Simulation summary

crystal; space group; case; theory; remark; result
Fe5Si; P2/m, monoclinic; -; MACE-MPA-0 (machine-learned potential); -; atomic volume 11.5 A^3/atom
SrMgSn; Pnma; -; LAK; -; theoretical bandgap 0.00 eV
Ca2Pt3CuAs4; P-4m2, tetragonal; neutral copper-on-arsenic antisite (CuAs) (site 1 of 3), 30 atoms/cell; r2SCAN+SOC; -; near-Fermi-level density of states (DOS, window half-width ≈ 0.4 eV) 0.388 states/eV per atom
Pt7Sn3; C2/m; (100) surface, 7.6 Å film; r2SCAN+SOC; -; surface formation energy 0.97 J/m2
RbNbS3; Cm, monoclinic; bismuth substituting for sulfur (BiS) (site 3 of 4), 1-in-18 replacement; HSE; -; "theoretical highest occupied to lowest unoccupied eigenvalue gap 0.982 eV; net spin magnetization integrated over the cell 1 Bohr magnetons; largest atomic spin magnetic moment 0.377 Bohr magnetons"
Mg4Zn4S7Se; Pm; neutral Zn vacancy (site 3 of 4), 32-atom cell, from the pure elements; LDA; doubtful: it includes the strain energy of another functional's geometry; defect formation enthalpy ΔH_f 4.45 eV
GeSiC; I41md; -; HSE; -; near-Fermi-level density of states (DOS, window half-width ≈ 0.2 eV) 0.056 states/eV per atom
Zr3S2Se3Te; Cm, monoclinic; -; r2SCAN+D3(BJ); -; formation energy from the elements -1.58 eV per atom
MnFe5Ge3; P-31m, trigonal; -; GGA-PBEsol; -; "lattice constant a 6.904 angstrom; length of lattice vector c 4.912 angstrom"
V3P; Pm-3n, cubic; arsenic substituting for phosphorus (As_{P}), 1-in-8 replacement; r²SCAN; -; "lattice constant a 4.613 angstrom; ⟨d_NN⟩ (dopant site, 12-fold coordination) 2.610 angstrom; per-atom volume change ΔV/V_0 0.884 %"
PdNiTe(0 1 0) slab; Pnma, orthorhombic; 3.7-Å-thick slab; PET-OMat-S (machine-learned potential); -; surface formation energy 0.64 J/m2
La3YRu4Pb4Si4; Cm, monoclinic; -; HSE; -; "near-Fermi-level density of states (DOS, window half-width ≈ 0.4 eV) 0.296 states/eV per atom; enthalpy of mixing ΔH_mix from the P21/m end members LaRuPbSi and YRuPbSi 5.260 meV per atom"
SnCoGe(1 1 0) slab; F-43m, cubic; 18.7-Å-thick slab; GGA-PBEsol; -; surface formation energy 1.11 J/m2
La2YIn3Te6(0 1 0) slab; C2/m, monoclinic; 20.0-Å-thick slab; GGA-PBEsol; -; surface formation energy 0.53 J/m2
Y3FeAl3Sn2; P-62m, hexagonal; neutral yttrium-on-aluminum antisite (YAl), 27 atoms/cell; r²SCAN; -; near-Fermi-level density of states (DOS, window half-width ≈ 0.4 eV) 0.408 states/eV per atom
Ba2SiSe4; Ama2, orthorhombic; -; r2SCAN+rVV10; -; "theoretical largest energy gap near the Fermi level 2.954 eV; theoretical highest occupied to lowest unoccupied eigenvalue gap 2.954 eV"
Hf2Zr2N3; Cm; O substituting for N (site 3 of 6), 1 in 18; r²SCAN; doubtful: this method may have relaxed the cell to another structure than the given one; near-Fermi-level density of states (DOS, window half-width ≈ 0.4 eV) 0.406 states/eV per atom
titanium orthosilicate (TiSiO4); P63mc, hexagonal; -; HSE; -; atomic volume 20.3 A^3/atom
ZrAg2; I4/mmm, tetragonal; titanium substituting for zirconium (TiZr), 1-in-9 replacement; BEEF-vdW; -; "near-Fermi-level density of states (DOS, window half-width ≈ 0.4 eV) 0.591 states/eV per atom; spin polarization near the Fermi level 5.28 %; net spin magnetization integrated over the cell 0.403 Bohr magnetons; largest atomic spin magnetic moment 0.795 Bohr magnetons"
Mn2AlSi; -; (100) slab, thickness ≈ 8 Å, indices referred to the ordered cell; GGA-PBEsol; -; "lattice constant a 3.728 angstrom; unit-cell parameter b 6.825 angstrom; average nearest-neighbor distance 2.492 angstrom; height difference Δz between the highest and lowest atoms 6.054 angstrom"
V3Mo2Rh(1 1 0) slab; P4/mmm, tetragonal; 4.3-Å-thick slab; GGA-PBEsol; -; surface formation energy 2.78 J/m2
Cs2ZrBr5I; I4mm; neutral I vacancy, 36-atom cell; r²SCAN; -; "average outward displacement of the defect's nearest neighbors 0.331 angstrom; max. displacement of host atoms 0.331 angstrom"
Ca4MgAg3; P4/mmm, tetragonal; neutral silver-on-magnesium antisite (AgMg), 32 atoms per supercell, pure elements as reference; GGA-PBEsol; -; defect formation enthalpy ΔH_f -0.64 eV
UOS; P4/nmm; As substituting for S, 1 in 8; r²SCAN; doubtful: it includes the strain energy of another functional's geometry; substitutional energy 2.43 eV